Within transition-state theory on rev-vdW-DF2//r2SCAN+rVV10, the reaction CH3* → CH2* + H* (decomposition of an adsorbed fragment; the group's H moves to a surface Si atom that is two bonds from its site, and its C atom bonds to a surface Si atom that is bonded to its site) at the two atoms of one dimer (Si-CH3 and Si-H) on otherwise bare Si(001)-(2×1) (2.36 nm² cell) (remark: r2SCAN+rVV10 missed its lab check on barriers; a bare dimer is flat rather than buckled in some state; a state with two lone dangling bonds may have a lower, spin-polarized form) is found to have a log10 k (k in s⁻¹) at 400 °C of -1.8, a log10 k (k in s⁻¹) at 600 °C of 1.6, a log10 k (k in s⁻¹) at 800 °C of 3.7 and a log10 k (k in s⁻¹) at 1000 °C of 5.2.